First-principles data

We ran DFT-PBEsol on neutral Sc on the Mo site in MoSc2MgO6 (space group R3, #146) (40-atom cell, from the pure elements) and found that its formation energy is -5.4 eV.
When neutral La on the Ca site in AlLaCa2N (space group P4/mmm, #123) (30-atom cell, from the pure elements) is calculated with DFT-r2SCAN, the formation energy is -0.8 eV.
We ran DFT-PBEsol on a neutral vacancy in Bi (space group P63/mmc, #194) (32-atom cell, from the pure elements) and found that its formation energy is 1.3 eV. Measurements on Bi (rhombohedral, R-3m) find a vacancy formation energy of 0.35 eV.
We ran DFT-HSE06 on a neutral Mg vacancy (site 3 of 3) in In6Mg6Sr (space group C2/m, #12) (26-atom cell, from the pure elements) (remark: doubtful: it includes the strain energy of another functional's geometry) and found that its formation energy is 0.7 eV.
When a neutral K-on-Rb antisite in RbKLi2Se2 (space group P4mm) (48-atom cell, from the pure elements) is calculated with DFT-HSE06 (remark: doubtful: it includes the strain energy of another functional's geometry), the formation energy is -0.1 eV.
We ran DFT-HSE06 on a neutral Ga vacancy in Mg3PdGa2Al3 (space group P31m) (27-atom cell, from the pure elements) (remark: doubtful: it includes the strain energy of another functional's geometry) and found that its formation energy is 1.2 eV.
When neutral Sn on the Ta site (site 1 of 2) in SnTa3 (space group P4/mmm, #123) (32-atom cell, Sn-rich) is calculated with mBEEF (remark: doubtful: it includes the strain energy of another functional's geometry), the formation energy is 0.9 eV.
When neutral Ta on the Nb site in NbTa6 (space group R-3, #148) (35-atom cell, Ta-rich) is calculated with MS1 (remark: doubtful: it includes the strain energy of another functional's geometry), the formation energy is 0.1 eV.
We ran DFT-HSE06 on a neutral Ti vacancy in TiAl2PbO6 (space group C2/c, #15) (40-atom cell, from the pure elements) and found that its formation energy is 12.7 eV.
We ran rVV10 on a neutral As vacancy (site 4 of 4) in ordered In0.2Ga0.8As0.8Sb0.2 (space group Cm, #8) (30-atom cell, from the pure elements) (remark: doubtful: it includes the strain energy of another functional's geometry) and found that its formation energy is 2.5 eV.
When a neutral S vacancy (6-fold site) in Zr5P2S4 (space group R-3m, #166) (33-atom cell, from the pure elements) is calculated with MACE-MPA-0 (machine-learned potential) (remark: doubtful: it includes the strain energy of another functional's geometry), the formation energy is 3.9 eV.
When a neutral Ag vacancy in Zn4Ag (space group I4/mmm, #139) (25-atom cell, Ag-rich) is calculated with DFT-PBEsol, the formation energy is 0.6 eV.
When a neutral Zn vacancy (site 5 of 5) in Zn7PtSr2 (space group P-4m2, #115) (30-atom cell, from the pure elements) is calculated with WC (remark: doubtful: it includes the strain energy of another functional's geometry), the formation energy is 0.9 eV.
We ran DFT-r2SCAN on a neutral Sr vacancy in Cu4Sr2GeP3 (space group P-4m2, #115) (40-atom cell, from the pure elements) and found that its formation energy is 3.8 eV.
When a neutral Ni vacancy in TiNi2Si2 (space group I4/mmm) (25-atom cell, from the pure elements) is calculated with DFT-PBEsol, the formation energy is 1.2 eV.
We ran DFT-PBEsol on a neutral Zn vacancy (next to 2 Ni and 8 Zn) in YNiZn11 (space group P-1) (26-atom cell, from the pure elements) and found that its formation energy is 1.3 eV.